{"formula": "4H-elemental silver", "case": "[1-100], [0001] shear strain component = +4.5%", "xc": "PET-MAD-S 1.6 (machine-learned potential)", "strain energy per atom [meV atom⁻¹]": 2.678, "shear stress σ_s [GPa]": 1.049}
{"formula": "wurtzite cadmium selenide", "sg": "P6₃mc", "case": "(0001) plane strained biaxially by +1.5%, remaining dimensions unchanged", "xc": "Stillinger-Weber (force field)", "strain energy per atom [meV atom⁻¹]": 4.942, "⟨σ_∥⟩ (tension positive) [GPa]": 1.861}
{"formula": "SnGeTi₂O₈", "sg": "Pmmm", "case": "uniaxial strain ∥ [001]: -0.8%", "xc": "PBE+U", "remark": "doubtful: it includes the strain energy of another functional's geometry", "strain energy per atom [meV atom⁻¹]": 4.679}
{"formula": "magnesium peroxide", "sg": "R-3m", "case": "[1-100], [0001] shear strain component = +1.8%", "xc": "DFT (LDA)", "strain energy per atom [meV atom⁻¹]": 0.540, "shear stress σ_s [GPa]": 1.026}
{"formula": "PdNiSi (palladium nickel silicide)", "sg": "P-62m", "case": "+4.5% axial strain along [0001] at fixed cross-section", "xc": "PET-OMat-S (machine-learned potential)", "strain energy per atom [meV atom⁻¹]": 15.93, "uniaxial stress σ (positive in tension) [GPa]": 8.728}
{"formula": "HfZrN₂ (hafnium zirconium nitride)", "sg": "P4/mmm", "case": "biaxially strained by +1% in the (001) plane", "xc": "SevenNet-l3i5 (machine-learned potential)", "strain energy per atom [meV atom⁻¹]": 3.962, "⟨σ_∥⟩ (tension positive) [GPa]": 5.195}
{"formula": "TaNbC₂ (tantalum niobium carbide)", "sg": "P-6m2", "case": "(0001) plane strained biaxially by +1.6%, remaining dimensions unchanged", "xc": "SevenNet-l3i5 (machine-learned potential)", "strain energy per atom [meV atom⁻¹]": 10.83, "⟨σ_∥⟩ (tension positive) [GPa]": 7.762}
{"formula": "PtNiGe (platinum nickel germanide)", "sg": "Pm", "case": "+2% axial strain along [001] at fixed cross-section", "xc": "SevenNet-0 (machine-learned potential)", "strain energy per atom [meV atom⁻¹]": 3.031, "uniaxial stress σ (positive in tension) [GPa]": 3.386}
{"formula": "In₄Se₃S", "sg": "P3m1", "case": "biaxially strained by +1% in the (0001) plane", "xc": "MACE-MPA-0+D3(BJ) (machine-learned potential)", "strain energy per atom [meV atom⁻¹]": 1.596, "⟨σ_∥⟩ (tension positive) [GPa]": 0.860}
{"formula": "FeCo₂Pd intermetallic", "sg": "P4mm", "case": "biaxially strained by +3.6% in the (110) plane", "xc": "PET-OMat-S (machine-learned potential)", "strain energy per atom [meV atom⁻¹]": 17.06, "⟨σ_∥⟩ (tension positive) [GPa]": 5.572}
{"formula": "W₃MoO₁₂ (tungsten molybdenum oxide)", "sg": "Cm", "case": "uniaxial strain ∥ [100]: -2.4%", "xc": "DFT (r2SCAN)", "strain energy per atom [meV atom⁻¹]": 4.630, "uniaxial stress σ (positive in tension) [GPa]": -4.399}
{"formula": "Mg₅ZnO₆ (magnesium zinc oxide)", "sg": "P31m", "case": "(10-10) plane strained biaxially by +3%, remaining dimensions unchanged", "xc": "DFT (PBEsol)", "strain energy per atom [meV atom⁻¹]": 16.40, "⟨σ_∥⟩ (tension positive) [GPa]": 7.292}
{"formula": "zirconium diantimonide", "sg": "Fddd", "case": "(100) plane strained biaxially by -2.25%, remaining dimensions unchanged", "xc": "DFT (PBE)", "remark": "doubtful", "strain energy per atom [meV atom⁻¹]": 16.67}
{"formula": "stannite Cu2CdGeSe4", "sg": "I-42m", "case": "+1.5% biaxial strain in the (110) plane", "xc": "PET-OMAD-S (machine-learned potential)", "strain energy per atom [meV atom⁻¹]": 3.281, "⟨σ_∥⟩ (tension positive) [GPa]": 1.539}
{"formula": "InTe", "sg": "P63/mmc", "case": "-1.2% biaxial strain in the (0001) plane", "xc": "PBE+D3", "strain energy per atom [meV atom⁻¹]": 1.701, "⟨σ_∥⟩ (tension positive) [GPa]": -0.765}
{"formula": "hafnium titanate", "sg": "Pmmm", "case": "biaxially strained by -2% in the (001) plane", "xc": "DFT (r2SCAN)", "remark": "doubtful", "strain energy per atom [meV atom⁻¹]": 19.11}
{"formula": "In₄AsN₃", "sg": "P-43m", "case": "uniaxial strain ∥ [001]: +0.75%", "xc": "CHGNet 0.3.0 (machine-learned potential)", "strain energy per atom [meV atom⁻¹]": 0.075, "uniaxial stress σ (positive in tension) [GPa]": 0.184}
{"formula": "ScRh₃Co₃P₄ (scandium rhodium cobalt phosphide)", "sg": "Pm", "case": "-3.6% axial strain along [010] at fixed cross-section", "xc": "PET-OMat-S (machine-learned potential)", "strain energy per atom [meV atom⁻¹]": 15.30, "uniaxial stress σ (positive in tension) [GPa]": -11.10}
{"formula": "Ta₃Mo₅ intermetallic", "sg": "Pmmm", "case": "biaxially strained by +3% in the (010) plane", "xc": "PET-MAD-S 1.6 (machine-learned potential)", "strain energy per atom [meV atom⁻¹]": 26.46, "⟨σ_∥⟩ (tension positive) [GPa]": 8.094}
{"formula": "ScGe2SbTe5", "sg": "P3m1", "case": "+1% uniaxial strain along [1-100], other dimensions held", "xc": "rev-vdW-DF2", "strain energy per atom [meV atom⁻¹]": 0.684, "uniaxial stress σ (positive in tension) [GPa]": 0.797}
{"formula": "HfSn2S4Se2", "case": "sheet, +2.4% biaxial strain in its plane", "xc": "PET-MAD-S 1.6 (machine-learned potential)", "strain energy per atom [meV atom⁻¹]": 12.16, "mean in-plane 2D stress (positive = tensile) [N/m]": 1.946}
{"formula": "BaSb2O6", "sg": "P-31m", "case": "+0.8% biaxial strain in the (0001) plane", "xc": "DFT (PBEsol)", "strain energy per atom [meV atom⁻¹]": 1.506, "⟨σ_∥⟩ (tension positive) [GPa]": 1.966}
{"formula": "Mn2STe", "sg": "Pm", "case": "+1.5% uniaxial strain along [100], other dimensions held", "xc": "PET-OMat-S (machine-learned potential)", "remark": "doubtful: it relaxed to a cell whose proportions differ from the given one's by over 8%", "strain energy per atom [meV atom⁻¹]": 0.668, "uniaxial stress σ (positive in tension) [GPa]": 0.578}
{"formula": "HfTi3O8", "sg": "C222", "case": "-1% biaxial strain in the (001) plane", "xc": "GFN1-xTB (tight binding)", "strain energy per atom [meV atom⁻¹]": 1.311, "⟨σ_∥⟩ (tension positive) [GPa]": -1.938}
{"formula": "Mn₂FeNi intermetallic", "sg": "P4/mmm", "case": "biaxially strained by -0.75% in the (100) plane", "xc": "MACE-MPA-0 (machine-learned potential)", "strain energy per atom [meV atom⁻¹]": 0.403, "⟨σ_∥⟩ (tension positive) [GPa]": -0.712}
{"formula": "indium monosulfide", "sg": "P-6m2", "case": "(0001) plane strained biaxially by +3%, remaining dimensions unchanged", "xc": "DFT (LDA)", "strain energy per atom [meV atom⁻¹]": 15.19, "⟨σ_∥⟩ (tension positive) [GPa]": 3.036}
{"formula": "Cs4ZnCl6", "sg": "Im-3m", "case": "-1.5% uniaxial strain along [001]", "xc": "DFT (PBEsol)", "strain energy per atom [meV atom⁻¹]": 0.623, "uniaxial stress σ (positive in tension) [GPa]": -0.233}
{"formula": "ScBiSTe₂", "case": "free-standing 2D crystal, +2% in-plane biaxial strain", "xc": "DFT (PBE)", "strain energy per atom [meV atom⁻¹]": 5.239, "mean in-plane 2D stress (positive = tensile) [N/m]": 1.498}
{"formula": "α-copper indium diselenide", "case": "[100], [001] shear strain component = +0.75%", "xc": "DFT (r2SCAN)", "strain energy per atom [meV atom⁻¹]": 0.142, "shear stress σ_s [GPa]": 0.246}
{"formula": "HgZnSn₂O₆ (mercury zinc tin oxide)", "sg": "R3", "case": "biaxially strained by +2.4% in the (0001) plane", "xc": "optB88-vdW", "strain energy per atom [meV atom⁻¹]": 13.35, "⟨σ_∥⟩ (tension positive) [GPa]": 6.677}
{"formula": "KH₂PO₃Te", "sg": "Cm", "case": "uniaxial strain ∥ [010]: +1.2%", "xc": "DFT (PBEsol)", "strain energy per atom [meV atom⁻¹]": 0.271, "uniaxial stress σ (positive in tension) [GPa]": 0.564}
{"formula": "Al₃GaAsSb₃", "sg": "Cm", "case": "biaxially strained by +2% in the (100) plane", "xc": "DFT (PBEsol)", "strain energy per atom [meV atom⁻¹]": 7.953, "⟨σ_∥⟩ (tension positive) [GPa]": 2.272}